Simulation summary

beta-Si3N4 [P63/m], substitutional vanadium impurity at the Si site, net charge: -1, number of unpaired electrons: 2 | HSE06 (partly with r2SCAN force constants) + T-matrix (remark: not checked against measurements; the defect's scattering is probably a little low; a charged defect's resonance can depend on the cell's size; leaves out scattering by the defect's spin or reorientation; this method makes the pure crystal's conductivity far too high) | lowest resonant phonon-scattering frequency (sharp or broad, from the scattering phase shifts): 4.9 THz
GaN, Ce_Ga defect, in the q = +1 charge state | HSE06 (partly with r2SCAN force constants) + T-matrix (remark: not checked against measurements; the defect's scattering is probably a little low; a charged defect's resonance can depend on the cell's size) | lowest resonant phonon-scattering frequency (sharp or broad, from the scattering phase shifts): 2.4 THz
ZnInGaO4 [R3m], oxygen monovacancy (V_O), ordered structure, O site coordinated by 1 Ga and 3 In, neutral charge state | PBEsol (partly with r2SCAN force constants) + T-matrix (remark: not checked against measurements; the real, disordered material conducts heat much less well; a lower structure may have been missed; this charge state may not be the stable one) | lowest resonant phonon-scattering frequency (sharp or broad, from the scattering phase shifts): 2.0 THz
MgO, Li_Mg defect, in the q = -1 charge state | PBEsol (partly with r2SCAN force constants) + T-matrix (remark: not checked against measurements; the defect's scattering is probably a little low; a charged defect's resonance can depend on the cell's size) | lowest resonant phonon-scattering frequency (sharp or broad, from the scattering phase shifts): 13 THz
BN [F-43m], Cl_i defect, in the q = +1 charge state | PBEsol (partly with r2SCAN force constants) + T-matrix (remark: not checked against measurements; the defect's scattering is probably a little low; a charged defect's resonance can depend on the cell's size; from a small supercell, whose images affect the defect strongly; rough, as an atom is too loosely held to be harmonic; rough, as its distortion may be an artifact of one k-point) | lowest resonant phonon-scattering frequency (sharp or broad, from the scattering phase shifts): 1.9 THz